Computed values

crystal  system  theory  remark  computed bandgap energy (counting any defect levels) [eV]
polar Pca2₁ ZrO₂ containing Nd on 6.25% of cation sites together with compensating O-site vacancies on 1.56% of O sites  (001) film at 0% biaxial strain, one quasi-random Zr30Nd2O63 cell  HSE06 on r²SCAN+rVV10 geometries  not checked against measurements; 4f levels left out  4.82